r2SCAN predicts that a random alloy of Al$_{3.5}$Co$_{0.5}$C$_{3}$ in R-3m, No. 166 has an energy of mixing of 86.1 meV/atom, a regular solution parameter Ω of 1.378 eV per shared site, a net spin moment m$_{s}$ of 0.11 μB/atom, a density of 3.35 g cm⁻³ and a volume expansion relative to Vegard's rule of 1.7 %.

r2SCAN with HSE06 band edges predicts that nitrogen replacing oxygen in Ag$_{6}$SiO$_{4}$(SeO$_{4}$) in I4$_{1}$/amd, No. 141 (16h site at (0, 0.06, 0.82)) has a number of unpaired spins in charge state 0 of 1.

PBE0 predicts that F on O's site next to interstitial O in HfO2 in Pca21 (remark: the host may rearrange around F_O–O_i(-3)) has a binding energy of the complex (F$_{\mathrm{O}}$′ + O$_{\mathrm{i}}$′′ -> (F$_{\mathrm{O}}$-O$_{\mathrm{i}}$)′′′, positive means attraction) of 1.16 eV.

r2SCAN gives the (01-12) surface of Hf$_{2}$VFe$_{3}$ in R-3m, No. 166 (terminated by VFe over Hf) a work function Φ of 4.0 eV.